Calculated properties

1. Tl2TeCl4IBr (#79): HSE06 hybrid DFT density 4.781 g/cm³, mean distance to the nearest neighbour 2.786 Å, lattice constant a 7.446 Å, lattice constant c 11.09 Å, mean distance from I to its nearest neighbour 2.922 Å, mean distance from Br to its nearest neighbour 2.723 Å
2. Bi3CuGeSe7 (#173): r2SCAN meta-GGA density 6.813 g/cm³, mean distance to the nearest neighbour 2.482 Å, lattice constant a 10.90 Å, lattice constant c 6.235 Å, mean distance from Ge to its 4 nearest neighbours 2.369 Å
3. Nb-Zn-Mg-In compound Nb3ZnMgIn (#139): r2SCAN meta-GGA density 7.479 g/cm³, mean distance to the nearest neighbour 2.830 Å, lattice constant a 4.047 Å, lattice constant c 26.21 Å, mean distance from In to its 12 nearest neighbours 3.000 Å, mean distance from Mg to its 12 nearest neighbours 3.000 Å
4. In3GaAl4SbAs7 (#6): HSE06 hybrid DFT density 4.735 g/cm³, mean distance to the nearest neighbour 2.513 Å, lattice constant a 7.230 Å, lattice constant b 4.159 Å, lattice constant c 13.84 Å, β of the conventional cell 100.1 °